## Zr2Ti2SeS7 (Cm)
rev-vdW-DF2 results
energy of mixing from ZrTiSe4 and ZrTiS4 in the P2/m structure: -1.765 meV/atom